compound  system  functional  remark  electric quadrupole coupling constant C_Q of the O-17 nucleus [MHz]
amorphous InGaZnO4 (a-InGaZnO4)  O atom (bonded to 1 Ga and 3 Zn; 3.96 Å from the defect) at an O vacancy holding one H (charge -1; as H on metal; the missing O was bonded to 3 In and 1 Ga; nearest metals In at 1.6 Å, In at 1.8 Å, In at 2.2 Å, Zn at 3.5 Å and Ga at 3.6 Å)  HSE06 on r2SCAN geometries  such values missed their lab check; a learned potential made the glass; metals trap two of the electrons, and in HSE06 such forms are almost never as stable as charge +1  1.04